Computed values

| formula | symmetry | case | theory | remark | result |
|---|---|---|---|---|---|
| Mo5B3 | Fmmm | substitutional gallium on the boron site (Ga_B) (10-fold site), 1 in 12 | r2SCAN+SOC | - | density of states within about 0.4 eV of the Fermi energy 0.504 states/eV per atom |
| Mg3RhCu2(110) | P4/mmm | 4.4 Å film | HISS | - | density of states within about 0.2 eV of the Fermi energy 0.443 states/eV per atom |
| Sr3Rh4Zn2(001) | C2/m | 8.3 Å film | MS-PBEl | - | density of states within about 0.2 eV of the Fermi energy 1.001 states/eV per atom |
| vesignieite (BaH2Cu3V2O10) | C2/m | substitutional phosphorus on the oxygen site (P_O) (site 1 of 4), 1 in 20 | GAM | not the ground state; doubtful: the moment doesn't fit the electron count, so bands are partly filled on this k-mesh | net spin magnetisation per cell 2.097 Bohr magnetons; maximum local spin moment 0.468 Bohr magnetons |
| Hf5Te4 | I4/m | substitutional sodium on the hafnium site (Na_Hf) (12-fold site), 1 in 15 | r²SCAN | - | a-axis lattice constant 10.68 angstrom; lattice constant c 3.860 angstrom; mean distance between the dopant and its 12 nearest neighbours 3.125 angstrom; change in average atomic volume 1.018 % |
| Rh7Ni | Fm-3m | substitutional copper on the nickel site (Cu_Ni), 1 in 4 | SevenNet-0 (machine-learned potential) | - | substitution energy 0.13 eV |
| Hf2PdGe2 | P4/mbm | - | PBEsol | - | calculated E_gap 0.00 eV |
| AuCu4Mg2Zn2 | Imm2 | - | WC | - | density of states within about 0.4 eV of the Fermi energy 0.282 states/eV per atom |
| Hf3P(110) | I-4 | 15.0 Å film | optB88-vdW | doubtful: it includes the strain energy of another functional's geometry | surface energy 2.04 J m-2 |
| Y6CSe3S2(010) | C2/m | 5.8 Å film | optB86b-vdW | doubtful: it includes the strain energy of another functional's geometry | surface energy 1.15 J m-2 |
| Pt3S4Te2(110) | C2/m | 11.3 Å film | HSE06 | doubtful: it includes the strain energy of another functional's geometry | surface energy 1.11 J m-2 |
| Sn3PtS5Te3 | Cm | neutral oxygen at an interstitial site (O_i), 24-atom cell | r2SCAN+D3(BJ) | - | density of states within about 0.4 eV of the Fermi energy 0.176 states/eV per atom |